DFT results

Task: estimate the HSE06-D3(BJ)//r2SCAN+rVV10 result for the reaction Ru(dmbd)(CO)3 → RuC9H10O3* (in which its C bonds to the surface's O; Ru(dmbd)(CO)3 = tricarbonyl(2,3-dimethylbutadiene)ruthenium) on HfO₂ (amorphous, bare surface) (1.19 nm² cell) (remark: not checked against measurements; one patch of a glass that a learned potential made).
Answer: reaction energy (from the separated reactants to the adsorbed products) -1.64 eV